Sc2Ge2Te5 (P-3m1), Sb substituting for Te (next to 3 Ge and 3 Sc), 20% Sb by r2SCAN+rVV10 => lattice constant a 4.085 Å, lattice parameter c 17.59 Å, mean distance between the dopant and its 6 nearest neighbours 2.917 Å, relative change in volume per atom -1.253 %